## Cs2AgAuBr2Cl4 in I4/mmm
r2SCAN+rVV10 shifted to the HSE06 gap results
refractive index at 589 nm (across c): 1.22
refractive index at 589 nm (along c): 2.43

## Al1 O6 Pb1 Pu1 in P-31c, no. 163
r2SCAN shifted to the HSE06 gap results
refractive index at 589 nm (across c): 2.71
refractive index at 589 nm (along c): 2.70

## titanium(IV) sulfite in P2_1/c, no. 14
r2SCAN+U shifted to the HSE06 gap results
refractive index at 589 nm (at 9° from c): 1.95
refractive index at 589 nm (along b): 2.17
refractive index at 589 nm (nearly perpendicular to the bc plane): 2.20

## FrKF4 in C2/c
r2SCAN shifted to the HSE06 gap results
refractive index at 589 nm (at 33° from c): 1.35
refractive index at 589 nm (at 11° from a): 1.49
refractive index at 589 nm (along b): 1.65